Computed values

Calculations on a substrate-free ZrO2 film with a thickness of 8 cation layers, cut parallel to the (011) plane of the polar Pca21 crystal (polar axis along c, 5 H2O adsorbed on each surface per 38 Å² cell) with r²SCAN on r²SCAN+rVV10 geometries (remark: not checked against measurements; some molecules are loosely bound and turn easily; sensitive to the arrangement of H) yield a ΔE_vac (P+ surface minus P− surface) of -2.07 eV.